Computed values

Within r²SCAN, an O atom (bonded to 3 In and 1 Zn; 3.51 Å from the defect) at an O vacancy holding two H (charge 0; as two H on metals; the missing O was bonded to 1 In and 2 Ga; nearest metals Ga at 2.0 Å, Ga at 2.0 Å, In at 2.4 Å, Zn at 2.9 Å and Zn at 3.0 Å) in amorphous-phase InGaZnO4 (remark: such values missed their lab check; a learned potential made the glass) is found to have a ¹⁷O quadrupolar coupling constant C_Q of -3.04 MHz and a quadrupole asymmetry parameter η of 0.52.